DFT results

* Hf<sub>2</sub>TiC<sub>3</sub> (P-3m1), Co<sub>i</sub> center: r²SCAN change in total magnetic moment of the cell on adding one Co atom 1.34 μB